formula, theory, remark, result
Cu(111) on YVO4(100) (zircon structure), r2SCAN+rVV10 with HSE06 band edges, -, electron Schottky barrier 0.449 eV
TiN (100) on top of YAlO3 (001), r2SCAN+rVV10 with HSE06 band edges, this method failed a lab check: a barrier's change between two metals on one substrate, electron Schottky barrier 2.75 eV; hole Schottky barrier 4.61 eV
Sb (0001)/Al2O3 (0001) (corundum type), r2SCAN+rVV10 with HSE06 band edges, -, electron Schottky barrier 5.03 eV
MoSe2 monolayer supported on HfTe2, r2SCAN+rVV10 with HSE06 band edges, "this method failed a lab check: a barrier's change between two contacts, against spectra", electron Schottky barrier 1.04 eV; hole Schottky barrier 0.762 eV
Re in contact with GaSb (100), r2SCAN with HSE06 band edges, this method failed a lab check: a barrier's change between two contacts on one III–V crystal; this method failed a lab check: a barrier's change between two nitrides or other such compounds on Si or Ge, electron Schottky barrier 0.457 eV; hole Schottky barrier 0.0806 eV
Rh (100) on top of cubic C (100), r2SCAN+rVV10 with HSE06 band edges, this method failed a lab check: a barrier's change between two metals on one substrate, electron Schottky barrier 4.14 eV; hole Schottky barrier 1.17 eV
Pb(001) on BaO(001) (rock salt structure), r2SCAN+rVV10 with HSE06 band edges, -, electron Schottky barrier 1.46 eV
"Fm-3m ZrB12(100) on Pnma GeS(001), fit 3", r2SCAN+rVV10 with HSE06 band edges, this method failed a lab check: a barrier's change between two metals on one substrate, electron Schottky barrier 1.02 eV; hole Schottky barrier 0.667 eV
"Ta (100) on top of YF3 (010), coincidence cell 2", r2SCAN+rVV10 with HSE06 band edges, this method failed a lab check: a barrier's change between two metals on one substrate, electron Schottky barrier 2.68 eV; hole Schottky barrier 7.63 eV
Ag (100) on top of SrBi2O4 (100), r2SCAN+rVV10 with HSE06 band edges, this method failed a lab check: a barrier's change between two metals on one substrate, electron Schottky barrier 1.13 eV; hole Schottky barrier 2.40 eV
"Ru (10-11) on top of ZnSiO3 (110), coincidence cell 3", r2SCAN+rVV10 with HSE06 band edges, this method failed a lab check: a barrier's change between two metals on one substrate, electron Schottky barrier 2.34 eV; hole Schottky barrier 3.21 eV
Sb on InAlP2(110), r2SCAN with HSE06 band edges, this method failed a lab check: a barrier's change between two contacts on one III–V crystal; this method failed a lab check: a barrier's change between two nitrides or other such compounds on Si or Ge, electron Schottky barrier 1.01 eV; hole Schottky barrier 1.22 eV
Eu in contact with Ge (100), r2SCAN with HSE06 band edges, -, electron Schottky barrier 0.271 eV; hole Schottky barrier 0.382 eV
"P4/mmm MnPt(001) on I-4 ZnGa2Se4(001), fit 2", r2SCAN+rVV10 with HSE06 band edges, this method failed a lab check: a barrier's change between two metals on one substrate, electron Schottky barrier 1.57 eV; hole Schottky barrier 0.862 eV
Ag (111) on top of Sc2S3 (001), r2SCAN+rVV10 with HSE06 band edges, this method failed a lab check: a barrier's change between two metals on one substrate, electron Schottky barrier 0.236 eV; hole Schottky barrier 1.70 eV
Ag (111) on top of Zr3GeO8 (101), r2SCAN+rVV10 with HSE06 band edges, this method failed a lab check: a barrier's change between two metals on one substrate, electron Schottky barrier 2.27 eV; hole Schottky barrier 3.45 eV
CuPd (110)/orthorhombic perovskite-type SrHfO3 (001), r2SCAN+rVV10 with HSE06 band edges, -, electron Schottky barrier 2.53 eV
HfN (100) on top of AlGaAs2 (112) [zincblende (110)], r2SCAN+rVV10 with HSE06 band edges, this method failed a lab check: a barrier's change between two metals on one substrate, electron Schottky barrier 1.35 eV; hole Schottky barrier 0.400 eV
antimonene monolayer supported on Cu (111), r2SCAN+rVV10 with HSE06 band edges, "this method failed a lab check: a barrier's change between two contacts, against spectra", electron Schottky barrier 0.668 eV; hole Schottky barrier 0.801 eV
a-Ta0.9Nb0.1O2.5/GaN interface, r2SCAN with hybrid band edges, a learned potential made the glass; this method failed a lab check: barrier for electrons, "conduction band offset (CBO, Ta0.9Nb0.1O2.5 relative to GaN) 1.04 eV"
Nb3Pt (100) on top of TlF3 (101), r2SCAN+rVV10 with HSE06 band edges, this method failed a lab check: a barrier's change between two metals on one substrate, electron Schottky barrier -0.980 eV; hole Schottky barrier 4.22 eV
Pnma Cr3C(010) on P21/c Ba3As14(011), r2SCAN+rVV10 with HSE06 band edges, this method failed a lab check: a barrier's change between two metals on one substrate, electron Schottky barrier 1.05 eV; hole Schottky barrier 0.707 eV
HfS2 monolayer supported on W (110), r2SCAN+rVV10 with HSE06 band edges, "the sheet didn't stay whole; this method failed a lab check: a barrier's change between two contacts, against spectra", electron Schottky barrier 0.487 eV; hole Schottky barrier 1.57 eV
Na on InGaAs2(110), r2SCAN with HSE06 band edges, this method failed a lab check: a barrier's change between two contacts on one III–V crystal; this method failed a lab check: a barrier's change between two nitrides or other such compounds on Si or Ge, electron Schottky barrier -0.350 eV; hole Schottky barrier 0.868 eV